Computed values

When the (110) surface of half-Heusler NiMnSb [F-43m] (6.3 Å film) is calculated with GGA-PBEsol (remark: doubtful: the average over energy may be far from the value at the Fermi level itself, and can even change the other way), the spin polarization around the Fermi energy is 43.72 %. When a (111) surface slab of Cu$_{3}$Ni intermetallic (roughly 8 Å in thickness, outermost Cu sites occupied by Pt) is calculated with GGA-PBEsol, the spin polarization around the Fermi energy is -23.40 % and the maximum spin magnetic moment on a single atom is 0.243 μ_B. We ran GGA-PBEsol on the (10-11) surface of Fe2O3 [R-3c] (7.8 Å film) and found that its spin polarization around the Fermi energy is -55.18 %. We ran optB88-vdW on a (11$\bar{2}$0)-oriented surface of NiCu intermetallic [No. 187] (thickness t = 7.4 Å) (remark: doubtful) and found that its spin polarization around the Fermi energy is -56.24 % and its maximum spin magnetic moment on a single atom is 0.518 μ_B. When a (010)-oriented surface of CoNiCu intermetallic [No. 44] (thickness t = 5.4 Å) is calculated with GGA-PBE, the spin polarization around the Fermi energy is -74.27 % and the maximum spin magnetic moment on a single atom is 1.947 μ_B. We ran GGA-PBEsol on Mn$_{3}$Ir$_{2}$Al$_{3}$ intermetallic [No. 187] (remark: doubtful: the average over energy may be far from the value at the Fermi level itself, and can even change the other way) and found that its spin polarization around the Fermi energy is -15.53 %. When substitutional Ni on the Co site (NiCo) in Heusler Co$_{2}$GeMn (doped with 12.5% nickel) is calculated with GGA-PBE (remark: doubtful: the average over energy may be far from the value at the Fermi level itself, and can even change the other way), the spin polarization around the Fermi energy is 35.93 %. We ran GGA-PBEsol on Mo$_{3}$Ru$_{6}$Co intermetallic [No. 156] and found that its spin polarization around the Fermi energy is -2.23 % and its maximum spin magnetic moment on a single atom is 1.311 μ_B.